{"formula": "TiHf2Se6", "sg": "R-3", "xc": "HSE06+D3(BJ)", "formation enthalpy [eV per atom]": -1.43}
{"formula": "Cs2Rb2AuI2Br", "sg": "Cmmm", "xc": "WC", "remark": "doubtful", "effective mass of electrons [mₑ]": 0.59}